DFT results

1. tetragonal AuInTe2 [I-42d]: DFT-r2SCAN (remark: without LO-TO splitting) highest Γ-point phonon frequency 164 cm⁻¹